Computed values

methylated amorphous SiO2 (a model of SiOCH), with 2.8 Si-CH3 and 1.4 OH per nm², reaction O-H* + Mo(NtBu)2(NMe2)2 → O-Mo(NtBu)(NHtBu)(NMe2)2* (Mo(NtBu)2(NMe2)2 = bis(tert-butylimido)bis(dimethylamido)molybdenum), 1.45 nm² cell / rev-vdW-DF2//r2SCAN+rVV10 (remark: r2SCAN+rVV10 missed its lab check on barriers; one patch of a glass that a learned potential made; the slab may have a lower form) / reaction barrier from the adsorbed state 0.37 eV / apparent barrier (transition state vs. separated reactants) -0.59 eV
amorphous-phase AlN, reaction Al-N + H2O → Al-OH + H-N of one molecule with one Al-N bond, at one 1.86 Å bond picked for a low product, with the attacked Al bonded to 4 N, and the leaving N to 4 Al at angles of 94°, 101° and 139° to the bond / r2SCAN on r2SCAN+rVV10 geometries (remark: the same calculation in r2SCAN+rVV10 missed its lab check on reaction energies; a learned potential made the glass; other bonds change too; the search is unsure in glasses with a metal; the molecule falls apart with no barrier; the attacked bond doesn't fully break) / reaction energy ΔE referenced to the isolated molecule and the bare glass, negative if favorable -2.12 eV
the gas-phase dissociative ionization e⁻ + SiHFBr → SiFBr⁺ + H + 2 e⁻ / PBE0-D3(BJ)//ωB97X-D3(BJ) (remark: not checked against measurements) / thermodynamic energy threshold E_thr at 0 K 11.68 eV
Ta3N5 [Cmcm], Ru on Ta's site, on the 8f site with 6 N neighbours at a mean 2.09 Å / DD-RSH-CAM / ZPL position for hole capture by a center of charge -1 1.28 eV / reorganization energy for hole capture by the q = -1 defect 0.45 eV / average vibrational quantum for hole capture by a center of charge -1 72 meV / lower bound on the Huang–Rhys factor S for hole capture in charge state -1 6.2 / crossing-point barrier for nonradiative multiphonon hole capture by the center in charge state -1 0.39 eV / emission maximum assuming radiative hole capture by a center of charge -1 0.83 eV
Mo (bcc) sigma-5 (210)[001] symmetric tilt boundary containing Ge, one solute atom per 0.89 nm² / r²SCAN (remark: not checked against measurements) / free-surface segregation energy, ΔE_seg^FS, relative to substitutional solute in bulk Mo, for the lowest-energy site on either fracture surface (negative = segregation favored) -2.38 eV
CHCHC adsorbed on Rh(211) / rev-vdW-DF2 / net adsorbate charge (Bader partitioning of the electron density) -0.47 e / work function change upon adsorption at one adsorbate per 1.07 nm² -0.29 eV / harmonic ν_max of the adsorbate 3011 1/cm
the reaction BHCl* → BH* + Cl* on Ni(111) / optB88-vdW//rev-vdW-DF2 (remark: not checked against measurements) / surface reaction energy ΔE, each adsorbate in its own cell -0.32 eV
bare anatase TiO2(101), reaction Ti* + SiF4(g) → [1 Si in Ti's place]* + TiF4(g) at a top Ti atom (originally bonded to 5 O), 1.55 nm² cell / RPBE//r2SCAN+rVV10 (remark: not checked against measurements) / energy change of the conversion reaction 0.75 eV
quartz-type germanium dioxide, Cu_i / DD-RSH-CAM (remark: a lower state may be missing; the carriers may be the host's own; a charge may not be stable; a further charge may be stable; this method missed its lab check) / most positive thermodynamically stable charge state 3 e
pair of Mo(110) electrodes separated by amorphous Al2O3, Mo atom (bonded to 14 Mo at 2.71 to 3.17 Å; 4.4 Å into the electrode from the electrode's outer plane) in a stack / r²SCAN (remark: one small model of the interface; the stack has a lower, rebuilt form) / ground-state QTAIM charge of Mo 0.01 e
gas-phase reaction AlMe2(NHEt) → AlMe2 + NHEt / a collision-limit estimate on PBE0-D3(BJ) (remark: not checked against measurements) / upper bound on log10(k∞/s⁻¹) at 200 °C -25.7 / upper bound on log10(k∞/s⁻¹) at 300 °C -17.9 / upper bound on log10(k∞/s⁻¹) at 400 °C -12.4
(100) surface of HfF4, ligand transfer F* + Al(CH3)3 → CH3* + AlF(CH3)2, which hands CH3 to a top Hf atom (originally bonded to 6 F), 1.52 nm² cell / transition-state theory on HSE06-D3(BJ)//r2SCAN+rVV10 (remark: r2SCAN+rVV10 missed its lab check on barriers; a higher saddle may lie on the way; the products lie above the transition state) / log10 k_ads→TS (s⁻¹) at 150 °C, adsorbed state as reactant 10.8 / log10 k_ads→TS (s⁻¹) at 250 °C, adsorbed state as reactant 11.2 / log10 k_ads→TS (s⁻¹) at 350 °C, adsorbed state as reactant 11.4
clean Si0.5Ge0.5(001)-(2×1) at the in-plane lattice constant of Si (−2.0% strain), reaction B (adatom) + Si (top layer) → B (top layer) + Si (adatom) (an adatom's exchange into the top layer), 2.36 nm² cell / HSE06-D3(BJ)//r2SCAN+rVV10 (remark: not checked against measurements; its electronic state is in doubt; one random arrangement of the alloy) / activation energy 0.79 eV / activation energy of the reverse reaction 1.18 eV
cubic copper [#225], atomic N_ads on the (111) face, unreconstructed, with the B step (close-packed, with a triangular microfacet), on the vicinal (332) surface with terraces 11.7 Å wide, one N per 7.6 Å of step, with N at the step, in an fcc hollow, bonded to 2 Cu of the step's edge and 1 Cu of the terrace / PBEsol (remark: converged only to about 0.04 eV) / work function minus that of the bare surface 0.40 eV
gas-phase dissociative ionization e⁻ + Rh(OMe)3 → Rh(OMe)2⁺ (rearranged) + OCH3 + 2 e⁻ / r2SCAN-D4//ωB97X-D3(BJ) (remark: not checked against measurements) / thermodynamic energy threshold E_thr at 0 K 9.48 eV
diamond cubic silicon, (B_Si + Sn_Si) complex, charge -1, C3v symmetry, atom: the defect's B, with 3 Si and 1 Sn as neighbours / r²SCAN / largest principal self-force constant with all other atoms frozen 14.3 eV/Å² / middle eigenvalue of the on-site force-constant matrix with all other atoms held fixed 14.3 eV/Å² / minimum principal value of the onsite force-constant tensor Φii (all other atoms clamped) 11.6 eV/Å²